1. hexafluoroacetylacetone (enol) adsorbed on hydroxylated monoclinic HfO2(001), with 7.6 bridging OH per nm², coverage 0.95 per nm², intact: RPBE-D3//r2SCAN+rVV10 (remark: not checked against measurements; at best metastable, as a reacted form is lower in r2SCAN+rVV10) adsorption energy (negative if bound) -0.13 eV
2. α-cristobalite SiO2(101) with 4.9 single silanols per nm², reaction O-Ta(NMe2)4* + H2 → O-TaH(NMe2)3* + HNMe2 (co-reactant's ligand exchange; following O-H* + Ta(NMe2)5 → O-Ta(NMe2)4* + HNMe2; the grafted Ta is bonded to one O of the surface), 1.63 nm² cell: transition-state theory on rev-vdW-DF2//r2SCAN+rVV10 (remark: r2SCAN+rVV10 missed its lab check on barriers) log10 of the rate of crossing the barrier in s⁻¹ (from the gas at 1 Torr, per free site, 100 °C) -9.2, log10 of the rate of crossing the barrier in s⁻¹ (from the gas at 1 Torr, per free site, 200 °C) -6.5, log10 of the rate of crossing the barrier in s⁻¹ (from the gas at 1 Torr, per free site, 300 °C) -4.7, log10 of the rate of crossing the barrier in s⁻¹ (from the gas at 1 Torr, per free site, 400 °C) -3.5